With r2SCAN+U shifted to the HSE06 gap, we obtain for CrIn2O6Sc (space group R3, rhombohedral) a long-wavelength index of refraction of 2.05, an electronic dielectric constant of 4.21, a 589 nm refractive index of 2.10, a birefringence in the long-wavelength limit of 0.045, a Δn at 589 nm of 0.049 and a ν_d of 31.
With r2SCAN+rVV10 shifted to the HSE06 gap, we obtain for Nd(HSeO3)(SeO3)·2H2O (space group P212121, orthorhombic) a long-wavelength index of refraction of 1.74, an electronic dielectric constant of 3.02, a 589 nm refractive index of 1.76, a birefringence in the long-wavelength limit of 0.022, a Δn at 589 nm of 0.023 and a ν_d of 44.
With r2SCAN shifted to the HSE06 gap, we obtain for BaF8Na2Ru (space group P2/m, monoclinic) a long-wavelength index of refraction of 1.51, an electronic dielectric constant of 2.29, a 589 nm refractive index of 1.53, a birefringence in the long-wavelength limit of 0.058, a Δn at 589 nm of 0.062 and an optical absorption edge at 1 μm⁻¹ (direct transitions only) of 4.15 eV.
With r2SCAN+rVV10 shifted to the HSE06 gap, we obtain for F6PSb (space group Pm, monoclinic) a long-wavelength index of refraction of 1.56, an electronic dielectric constant of 2.42, a 589 nm refractive index of 1.57, a birefringence in the long-wavelength limit of 0.033, a Δn at 589 nm of 0.038 and a ν_d of 42.
With r2SCAN shifted to the HSE06 gap, we obtain for O3RhSc (space group P21/c, monoclinic) a long-wavelength index of refraction of 2.58, an electronic dielectric constant of 6.68, a 589 nm refractive index of 2.75, a birefringence in the long-wavelength limit of 0.075, a Δn at 589 nm of 0.095 and a ν_d of 12.
Calculations on AgBa7Ga5Se15 (space group P31c, trigonal) with r2SCAN+rVV10 shifted to the HSE06 gap yield a long-wavelength index of refraction of 2.42, an electronic dielectric constant of 5.84, a 589 nm refractive index of 2.57, a birefringence in the long-wavelength limit of 0.025, a Δn at 589 nm of 0.026 and a ν_d of 12.
With r2SCAN+rVV10 shifted to the HSE06 gap, we obtain for C10H16Cl2N4 (space group C2/c, monoclinic) a long-wavelength index of refraction of 1.68, an electronic dielectric constant of 2.82, a 589 nm refractive index of 1.70, a birefringence in the long-wavelength limit of 0.121, a Δn at 589 nm of 0.127 and a ν_d of 40.
Calculations on C24H20Mn3N10O10 (space group P-1) with r2SCAN+rVV10 shifted to the HSE06 gap yield a long-wavelength index of refraction of 1.79, an electronic dielectric constant of 3.20, a 589 nm refractive index of 1.84, a birefringence in the long-wavelength limit of 0.420, a Δn at 589 nm of 0.466 and a ν_d of 16.
Calculations on C12H12CoO6 (space group P21/c, monoclinic) with r2SCAN+rVV10 shifted to the HSE06 gap yield a long-wavelength index of refraction of 1.85, an electronic dielectric constant of 3.42, a 589 nm refractive index of 1.95, a birefringence in the long-wavelength limit of 0.587, a Δn at 589 nm of 0.755 and a ν_d of 8.6.
With r2SCAN+rVV10 shifted to the HSE06 gap, we obtain for C9H13Cl2CuN3 (space group P-1, triclinic) a long-wavelength index of refraction of 1.76, an electronic dielectric constant of 3.09, a 589 nm refractive index of 1.80, a birefringence in the long-wavelength limit of 0.285, a Δn at 589 nm of 0.326 and a ν_d of 22.
With r2SCAN shifted to the HSE06 gap, we obtain for BiO8TlW2 (space group C2/c, monoclinic) a long-wavelength index of refraction of 2.33, an electronic dielectric constant of 5.43, a 589 nm refractive index of 2.42, a birefringence in the long-wavelength limit of 0.090, a Δn at 589 nm of 0.103 and a ν_d of 20.
With r2SCAN+rVV10 shifted to the HSE06 gap, we obtain for Cl6KPuSc (space group P-31c, trigonal) a long-wavelength index of refraction of 2.20, an electronic dielectric constant of 4.85, a birefringence in the long-wavelength limit of 0.653, a Δn at 589 nm of 1.705, an optical absorption edge at 1 μm⁻¹ (direct transitions only) of 1.12 eV and a calculated onset energy in excess of the band gap E_g of 0.03 eV.
With r2SCAN+U shifted to the HSE06 gap, we obtain for O6SbVY (space group Cc, monoclinic) a long-wavelength index of refraction of 2.02, an electronic dielectric constant of 4.09, a 589 nm refractive index of 2.09, a birefringence in the long-wavelength limit of 0.117, a Δn at 589 nm of 0.148 and a ν_d of 16.
Calculations on BaF9Fe2Na (space group P21/c, monoclinic) with r2SCAN+U shifted to the HSE06 gap yield a long-wavelength index of refraction of 1.54, an electronic dielectric constant of 2.37, a 589 nm refractive index of 1.55, a birefringence in the long-wavelength limit of 0.005, a Δn at 589 nm of 0.005 and a ν_d of 47.
Calculations on Na2NpTaN4 (space group P2/m) with r2SCAN shifted to the HSE06 gap yield a long-wavelength index of refraction of 2.71, an electronic dielectric constant of 7.32, a 589 nm refractive index of 3.12, a birefringence in the long-wavelength limit of 0.777, a Δn at 589 nm of 1.421 and an optical absorption edge at 1 μm⁻¹ (direct transitions only) of 2.29 eV.
Calculations on DyLi2Se4Tm (space group P2/m, monoclinic) with r2SCAN shifted to the HSE06 gap yield a long-wavelength index of refraction of 2.47, an electronic dielectric constant of 6.09, a 589 nm refractive index of 2.64, a birefringence in the long-wavelength limit of 0.110, a Δn at 589 nm of 0.152 and an optical absorption edge at 1 μm⁻¹ (direct transitions only) of 3.55 eV.
With r2SCAN shifted to the HSE06 gap, we obtain for KCrGeS3 (space group P21/m) a long-wavelength index of refraction of 2.71, an electronic dielectric constant of 7.32, a 589 nm refractive index of 3.06, a birefringence in the long-wavelength limit of 0.606, a Δn at 589 nm of 0.817 and an optical absorption edge at 1 μm⁻¹ (direct transitions only) of 1.66 eV.
Calculations on GaMgO4Rh (space group P4122, tetragonal) with r2SCAN shifted to the HSE06 gap yield a long-wavelength index of refraction of 2.05, an electronic dielectric constant of 4.20, a 589 nm refractive index of 2.10, a birefringence in the long-wavelength limit of 0.010, a Δn at 589 nm of 0.014 and a ν_d of 28.
Calculations on CsYTe2 (space group R-3m) with r2SCAN+rVV10 shifted to the HSE06 gap yield a long-wavelength index of refraction of 2.45, an electronic dielectric constant of 5.99, a 589 nm refractive index of 2.72, a birefringence in the long-wavelength limit of 0.097, a Δn at 589 nm of 0.179 and an optical absorption edge at 1 μm⁻¹ (direct transitions only) of 2.86 eV.
With r2SCAN shifted to the HSE06 gap, we obtain for CuMg2(AsO4)2 (space group P-1) a long-wavelength index of refraction of 1.71, an electronic dielectric constant of 2.92, a 589 nm refractive index of 1.73, a birefringence in the long-wavelength limit of 0.095, a Δn at 589 nm of 0.106 and a ν_d of 49.
Calculations on Ga2O9Y4 (space group P21/c, monoclinic) with r2SCAN shifted to the HSE06 gap yield a long-wavelength index of refraction of 1.85, an electronic dielectric constant of 3.40, a 589 nm refractive index of 1.87, a birefringence in the long-wavelength limit of 0.025, a Δn at 589 nm of 0.026 and a ν_d of 45.
Calculations on Bi2O3 (space group P-3m1, trigonal) with r2SCAN shifted to the HSE06 gap with spin–orbit coupling yield a long-wavelength index of refraction of 2.83, an electronic dielectric constant of 8.01, a 589 nm refractive index of 3.28, a birefringence in the long-wavelength limit of 0.060, a Δn at 589 nm of 0.059 and an optical absorption edge at 1 μm⁻¹ (direct transitions only) of 2.13 eV. Experiment gives Bi2O3 (monoclinic, P21/c) a refractive index of 2.45 (at 589 nm, only one index listed).
With r2SCAN shifted to the HSE06 gap, we obtain for CuMgP (space group P4/nmm, tetragonal) a long-wavelength index of refraction of 3.51, an electronic dielectric constant of 12.3, a 589 nm refractive index of 4.38, a birefringence in the long-wavelength limit of 0.066, a Δn at 589 nm of 0.137 and an optical absorption edge at 1 μm⁻¹ (direct transitions only) of 1.30 eV.
Calculations on CuHfInSSe2 (space group Cmcm, orthorhombic) with r2SCAN shifted to the HSE06 gap yield a long-wavelength index of refraction of 3.33, an electronic dielectric constant of 11.1, a 589 nm refractive index of 3.76, a birefringence in the long-wavelength limit of 0.150, a Δn at 589 nm of 0.561 and an optical absorption edge at 1 μm⁻¹ (direct transitions only) of 1.36 eV.
With r2SCAN shifted to the HSE06 gap, we obtain for F6HgLiRh (space group P-31c, trigonal) a long-wavelength index of refraction of 1.73, an electronic dielectric constant of 3.00, a 589 nm refractive index of 1.78, a birefringence in the long-wavelength limit of 0.007, a Δn at 589 nm of 0.013 and a ν_d of 20.
With r2SCAN+U+rVV10 shifted to the HSE06 gap, we obtain for Co5NiO12 (space group P-1, triclinic) a long-wavelength index of refraction of 2.92, an electronic dielectric constant of 8.50, a 589 nm refractive index of 3.34, a birefringence in the long-wavelength limit of 0.707, a Δn at 589 nm of 0.916 and an optical absorption edge at 1 μm⁻¹ (direct transitions only) of 2.44 eV.
With r2SCAN+rVV10 shifted to the HSE06 gap, we obtain for C14H16CdCl4N2 (space group P21/c, monoclinic) a long-wavelength index of refraction of 1.81, an electronic dielectric constant of 3.29, a 589 nm refractive index of 1.90, a birefringence in the long-wavelength limit of 0.346, a Δn at 589 nm of 0.491 and a ν_d of 10.
With r2SCAN shifted to the HSE06 gap, we obtain for Cu3O4Sr (space group Cmmm, orthorhombic) a long-wavelength index of refraction of 2.26, an electronic dielectric constant of 5.10, a 589 nm refractive index of 2.43, a birefringence in the long-wavelength limit of 0.705, a Δn at 589 nm of 0.932 and a ν_d of 8.5.
Calculations on Ag3Cs2P2Rb (space group R-3m, rhombohedral) with r2SCAN+rVV10 shifted to the HSE06 gap yield a long-wavelength index of refraction of 2.58, an electronic dielectric constant of 6.66, a 589 nm refractive index of 3.06, a birefringence in the long-wavelength limit of 0.077, a Δn at 589 nm of 0.238 and an optical absorption edge at 1 μm⁻¹ (direct transitions only) of 2.29 eV.
Calculations on Br2ClGeRb (space group P4/mmm, tetragonal) with r2SCAN+rVV10 shifted to the HSE06 gap yield a long-wavelength index of refraction of 2.62, an electronic dielectric constant of 6.85, a 589 nm refractive index of 2.83, a birefringence in the long-wavelength limit of 0.408, a Δn at 589 nm of 0.364 and an optical absorption edge at 1 μm⁻¹ (direct transitions only) of 0.78 eV.
With r2SCAN shifted to the HSE06 gap, we obtain for GeO6SbTl (space group P-31c, trigonal) a long-wavelength index of refraction of 2.08, an electronic dielectric constant of 4.35, a 589 nm refractive index of 2.18, a birefringence in the long-wavelength limit of 0.012, a Δn at 589 nm of 0.032 and an optical absorption edge at 1 μm⁻¹ (direct transitions only) of 2.42 eV.
Calculations on CdClTeTl (space group P3m1, trigonal) with r2SCAN+rVV10 shifted to the HSE06 gap yield a long-wavelength index of refraction of 2.44, an electronic dielectric constant of 5.96, a 589 nm refractive index of 2.71, a birefringence in the long-wavelength limit of 0.228, a Δn at 589 nm of 0.376 and an optical absorption edge at 1 μm⁻¹ (direct transitions only) of 2.52 eV.